Calculations on an In atom (bonded to 5 O; to 6 O without the defect; 2.36 Å from the defect) at an O vacancy (charge 0; the missing O was bonded to 3 In and 1 Ga; nearest metals In at 1.9 Å, In at 2.1 Å, In at 2.4 Å, Ga at 2.4 Å and Ga at 3.7 Å) in amorphous 3:2:1 indium-gallium-zinc oxide with r²SCAN (remark: not checked against measurements; a learned potential made the glass; it may ionize in a larger cell; with the core hole its sign may differ) yield an initial-state contribution to the In 1s binding energy shift from the average over In atoms in the defect-free film of -0.50 eV and an initial-state ΔBE(In 1s) vs. the same atom without the defect of 0.18 eV.
Calculations on an In atom (bonded to 6 O; 2.69 Å from the defect) at interstitial H (charge +1; as a hydroxyl; nearest metals In at 2.4 Å, In at 2.7 Å, In at 2.7 Å, In at 2.8 Å and In at 2.8 Å) in In2O3 with an amorphous structure with r²SCAN (remark: not checked against measurements; a learned potential made the glass; without the cell's charged background, about 0.2 eV higher per unit of positive charge; with the core hole its sign may differ) yield an initial-state contribution to the In 1s binding energy shift from the average over In atoms in the defect-free film of 0.26 eV and an initial-state ΔBE(In 1s) vs. the same atom without the defect of -0.11 eV.
Calculations on an In atom (bonded to 5 O; to 6 O without the defect; 2.51 Å from the defect) at an O vacancy holding two H (charge 0; as two H on metals; the missing O was bonded to 2 In and 1 Zn; nearest metals Zn at 2.0 Å, In at 2.2 Å, In at 2.5 Å, Zn at 2.7 Å and In at 3.5 Å) in amorphous In-Zn oxide (In:Zn = 5:1) with r²SCAN (remark: not checked against measurements; a learned potential made the glass; includes a lasting rearrangement of the glass; with the core hole its sign may differ) yield an initial-state contribution to the In 1s binding energy shift from the average over In atoms in the defect-free film of 0.21 eV and an initial-state ΔBE(In 1s) vs. the same atom without the defect of 0.67 eV.
Calculations on an In atom (bonded to 6 O; to 5 O without the defect; 2.85 Å from the defect) at interstitial H (charge -1; as a hydroxyl; nearest metals Ga at 2.5 Å, Ga at 2.6 Å, In at 2.8 Å, In at 3.0 Å and In at 3.1 Å) in amorphous ternary oxide containing indium and gallium in a mole ratio of 1 to 2 with r²SCAN (remark: not checked against measurements; a learned potential made the glass; metals trap two of the electrons, and in HSE06 such forms are almost never as stable as charge +1; includes a lasting rearrangement of the glass; without the cell's charged background, about 0.2 eV higher per unit of positive charge; with the core hole its sign may differ) yield an initial-state contribution to the In 1s binding energy shift from the average over In atoms in the defect-free film of 0.27 eV and an initial-state ΔBE(In 1s) vs. the same atom without the defect of 0.05 eV.